{"formula": "amorphous In-Ga-Zn-O (In:Ga:Zn = 1:1:4)", "case": "Ga atom (bonded to 4 O; to 5 O without the defect; 3.96 Å from the defect) at an O vacancy (charge +2; the missing O was bonded to 4 Zn; nearest metals Zn at 1.9 Å, Zn at 2.0 Å, Zn at 2.2 Å, Zn at 2.5 Å and Zn at 3.4 Å)", "xc": "HSE06 on r²SCAN geometries", "remark": "such values missed their lab check; a learned potential made the glass; includes a lasting rearrangement of the glass", "C_Q(⁷¹Ga) [MHz]": -19.0}
{"formula": "interstitially incorporated Sb in amorphous Si₃N₄", "case": "average of the lowest-energy sites of the cells", "xc": "r²SCAN+rVV10 on r²SCAN geometries", "remark": "not checked against measurements; a learned potential made the glass; the guest binds to a flaw of the glass in some cells; charge or spin leaves the guest in some cells", "(−/0) charge transition level above the VBM [eV]": 1.81}